Compound & Space group & Case & Theory & Remark & Result \\
\hline
Si-centred dangling bond with three O neighbours near the interface between nitrided SiO$_{2}$ and Si$_{0.75}$Ge$_{0.25}$(110) strained to Si & - & 6.1 Å into the amorphous SiO2 from interface 1, total charge 0, reaction: Si• + HF → Si-F + H & r2SCAN + harmonic transition-state theory & one path at one site in one model; the released atom ends up bonded, not free; the reactants have a lower arrangement; only H's modes are counted; no tunnelling; not checked against measurements & hydrogen-to-deuterium isotope effect on the forward reaction rate at 125 °C 4.1; hydrogen-to-deuterium isotope effect on the forward reaction rate at 400 °C 2.5 \\
SiMe3Cl adsorbed on hydroxylated monoclinic ZrO2(-111), with 2.3 terminal OH, 2.3 bridging OH and 2.3 H2O per nm² & - & coverage 0.75 per nm², reacted: split into SiC3H9 (on O) and Cl (on Zr), 1 Si-Cl bond opened & ωB97M-V//r2SCAN+rVV10 & not checked against measurements; other products may be lower & reaction energy for chemisorption from the gas, with reaction at the surface (negative = exothermic) -1.62 eV \\
near-interface oxygen vacancy in a-SiO$_{2}$/a-InGaZnO$_{4}$ & - & 0.7 Å into the amorphous InGaZnO4 from interface 2 & TASK & one site in one model; one charge is only metastable; the glass itself may hold the carrier; includes a wider rearrangement of the stack; an unsure charge correction; a lower structure may be missing; the same calculation in HSE06 missed its lab check & (+2/+1) charge transition level above the a-InGaZnO$_{4}$ VBM 3.02 eV; (+2/0) charge transition level above the a-InGaZnO$_{4}$ VBM 2.60 eV \\
short-circuited Ru(0001)/Pca2_1-ZrO$_{2}$(111)/Ru(0001) heterostructure & - & 6 cation planes thick, hcp Ru strained to fit the film, abrupt single-domain model, polarization counted from cubic fluorite, with 1/2 O removed for each outermost cation at its top interface, at the top electrode & LDA on r2SCAN+rVV10 geometries & the same calculation in r2SCAN+rVV10 missed its lab check; includes any change in the interface's bonding & ΔΦ$_{B}$ for electrons (P away from electrode − P toward electrode) 0.00 eV \\
baddeleyite-type hafnia & - & (Zr$_{\mathrm{Hf}}$ + Y$_{\mathrm{Hf}}$) complex, charge 0, spin 1/2, about C1 symmetry & r2SCAN on HSE06 geometries & - & net spin magnetization summed over all Hf sites -0.04 electrons; net spin magnetization summed over all O sites 1.05 electrons; net spin magnetization summed over all Y sites -0.01 electrons; net spin magnetization summed over all Zr sites 0.00 electrons \\
In$_{2}$O$_{3}$ in the amorphous phase & - & In atom (neighbours O at 2.07, 2.09, 2.17, 2.18 and 2.30 Å; nearest metal In at 3.14 Å; 5.12 Å from the defect) at an O vacancy with one H 3.3 Å away (charge 0; as H on metal; the missing O was bonded to 3 In; the metals nearest to the vacant site are In at 1.6 Å, In at 2.1 Å, In at 2.4 Å, In at 3.1 Å and In at 3.8 Å) & LAK on r2SCAN geometries & not checked against measurements; a learned potential made the glass; the isotropic part lacks core polarization; this form is never the stable one in HSE06 & isotropic hyperfine interaction with the indium-115 nucleus 100 MHz; smallest-magnitude eigenvalue of the In-115 hyperfine matrix 96.0 MHz; principal value of A(¹¹⁵In) with the second-largest magnitude 97.0 MHz; principal ¹¹⁵In hyperfine coupling constant of greatest magnitude 106 MHz \\
magnesium oxide & Fm$\bar{3}$m, no. 225 & Tc$_{\mathrm{Mg}}$, charge +3, spin 1, about D4h symmetry, nucleus: Mg with 6 O at 2.03 to 2.18 Å, 3.06 Å from the atom with the most spin, mean of 8 alike & HSE06 & - & magnesium-25 quadrupole coupling constant eQV_zz/h -2.85 MHz; EFG asymmetry (V$_{xx}$ − V$_{yy}$)/V$_{zz}$ 0.55; local spin population from Voronoi analysis 0.003 electrons; local s-channel spin population (PAW-sphere projection) 0.001 electrons \\
low quartz (silica) & - & (O$_{\mathrm{i}}$ + Zr$_{\mathrm{Si}}$) complex, net spin 2 μB at charge +2 and 1 μB at charge +1 & HSE06 & it has rearranged away from the named sites; one vibration describes it poorly; such values missed their lab check & effective harmonic phonon energy of the q = +2 potential energy curve in the +2/+1 configuration coordinate diagram 28 meV; Huang–Rhys factor for lattice relaxation after the charge-state change +2 → +1, evaluated in charge state +1 52; effective harmonic phonon energy of the q = +1 potential energy curve in the +2/+1 configuration coordinate diagram 33 meV \\